DFT results

According to r2SCAN meta-GGA, monoclinic Ga2Se3S2 (Cm) has a polycrystalline shear modulus in the Voigt-Reuss-Hill approximation of 24.02 GPa, an E_VRH of 54.20 GPa, a Poisson's ratio (Hill) of 0.128, a speed of sound (longitudinal, polycrystalline) of 3.588 km s⁻¹ and a speed of sound (shear waves, polycrystal) of 2.344 km s⁻¹.

According to SevenNet-0 (machine-learned potential), Ir7In (Fm-3m) has a polycrystalline shear modulus in the Voigt-Reuss-Hill approximation of 73.75 GPa, an E_VRH of 204.9 GPa, an elastic constant C11 of 367.9 GPa, an elastic constant C12 of 277.6 GPa, an elastic constant C44 of 102.5 GPa and a Poisson's ratio (Hill) of 0.389.

According to PET-OMat-S (machine-learned potential), monoclinic Ti2NbMoC3 (Cm) has a polycrystalline shear modulus in the Voigt-Reuss-Hill approximation of 130.1 GPa, an E_VRH of 326.4 GPa, a Poisson's ratio (Hill) of 0.254, a speed of sound (longitudinal, polycrystalline) of 7.819 km s⁻¹, a speed of sound (shear waves, polycrystal) of 4.490 km s⁻¹ and an elastic-constant Debye temperature TD of 652.5 K.

According to PET-MAD-S 1.6+D3(BJ) (machine-learned potential), triclinic C18H12Br4 (P-1) has a polycrystalline shear modulus in the Voigt-Reuss-Hill approximation of 4.48 GPa, an E_VRH of 11.72 GPa and a Poisson's ratio (Hill) of 0.308.

According to PET-OMat-S (machine-learned potential), Pb2GeCdTe4 (Cmmm) has a polycrystalline shear modulus in the Voigt-Reuss-Hill approximation of 16.61 GPa, an E_VRH of 43.87 GPa, a Poisson's ratio (Hill) of 0.321, a speed of sound (longitudinal, polycrystalline) of 2.957 km s⁻¹, a speed of sound (shear waves, polycrystal) of 1.519 km s⁻¹ and an elastic-constant Debye temperature TD of 159.5 K.

At the SevenNet-l3i5 (machine-learned potential) level, tetragonal Ti6CoPd (I4/mmm) (remark: doubtful: it relaxed to a cell whose proportions differ from the given one's by over 8%) shows a polycrystalline shear modulus in the Voigt-Reuss-Hill approximation of 29.49 GPa, an E_VRH of 82.36 GPa, an elastic constant C11 of 202.6 GPa, an elastic constant C12 of 98.77 GPa, an elastic constant C13 of 116.2 GPa and an elastic constant C33 of 141.5 GPa.

According to MACE-MPA-0 (machine-learned potential), rhombohedral Sc2TiBiO6 (R3) has a polycrystalline shear modulus in the Voigt-Reuss-Hill approximation of 49.35 GPa, an E_VRH of 132.1 GPa, an elastic constant C11 of 225.7 GPa, an elastic constant C12 of 124.4 GPa, an elastic constant C13 of 91.31 GPa and an elastic constant C33 of 181.3 GPa.

According to PET-OMAD-S (machine-learned potential), RuCu5Al (R3m) has a polycrystalline shear modulus in the Voigt-Reuss-Hill approximation of 57.05 GPa, an E_VRH of 153.2 GPa, an elastic constant C11 of 253.6 GPa, an elastic constant C12 of 137.8 GPa, an elastic constant C13 of 100.3 GPa and an elastic constant C33 of 274.1 GPa.

At the DFT (PBEsol) level, tetragonal Cd3Hg2S3Te2 (I-4m2) shows a polycrystalline shear modulus in the Voigt-Reuss-Hill approximation of 13.44 GPa, an E_VRH of 37.10 GPa, an elastic constant C11 of 78.44 GPa, an elastic constant C12 of 33.38 GPa, an elastic constant C13 of 45.60 GPa and an elastic constant C33 of 60.17 GPa.

According to WC, Ba6ZrO8 (Fm-3m) has a polycrystalline shear modulus in the Voigt-Reuss-Hill approximation of 44.88 GPa, an E_VRH of 114.3 GPa, an elastic constant C11 of 149.7 GPa, an elastic constant C12 of 51.28 GPa and an elastic constant C44 of 42.22 GPa.

According to r2SCAN meta-GGA, YI3O9 (P21/c) has a polycrystalline shear modulus in the Voigt-Reuss-Hill approximation of 24.73 GPa, an E_VRH of 57.35 GPa, a Poisson's ratio (Hill) of 0.160, a speed of sound (longitudinal, polycrystalline) of 3.445 km s⁻¹ and a speed of sound (shear waves, polycrystal) of 2.192 km s⁻¹.

At the r2SCAN meta-GGA level, orthorhombic SrV2O5 (Pmmn) shows a polycrystalline shear modulus in the Voigt-Reuss-Hill approximation of 45.76 GPa, an E_VRH of 113.1 GPa, a maximum local spin moment of 0.766 μ_B, a Poisson's ratio (Hill) of 0.235, a speed of sound (longitudinal, polycrystalline) of 5.604 km s⁻¹ and a speed of sound (shear waves, polycrystal) of 3.297 km s⁻¹.

According to MACE-MPA-0 (machine-learned potential), hexagonal Nb4VC3 (P63/mmc) has a polycrystalline shear modulus in the Voigt-Reuss-Hill approximation of 71.07 GPa, an E_VRH of 194.9 GPa, an elastic constant C11 of 373.1 GPa, an elastic constant C12 of 238.2 GPa, an elastic constant C13 of 173.8 GPa and an elastic constant C33 of 362.9 GPa.

According to PET-OMat-S (machine-learned potential), cubic YbPd2 (Fd-3m) has a polycrystalline shear modulus in the Voigt-Reuss-Hill approximation of 47.49 GPa, an E_VRH of 125.9 GPa, an elastic constant C11 of 167.2 GPa, an elastic constant C12 of 97.13 GPa, an elastic constant C44 of 58.22 GPa and a Poisson's ratio (Hill) of 0.326.

At the MACE-MPA-0 (machine-learned potential) level, trigonal Sn2BO3Br (P321) shows a polycrystalline shear modulus in the Voigt-Reuss-Hill approximation of 13.18 GPa, an E_VRH of 34.47 GPa, an elastic constant C11 of 68.56 GPa, an elastic constant C12 of 42.05 GPa, an elastic constant C13 of 12.35 GPa and an elastic constant C33 of 32.66 GPa.

According to SevenNet-0 (machine-learned potential), rhombohedral Mn3PO7 (R3m) has a polycrystalline shear modulus in the Voigt-Reuss-Hill approximation of 11.79 GPa, an E_VRH of 34.01 GPa, an elastic constant C11 of 104.1 GPa, an elastic constant C12 of 85.08 GPa, an elastic constant C13 of 90.12 GPa and an elastic constant C33 of 189.1 GPa.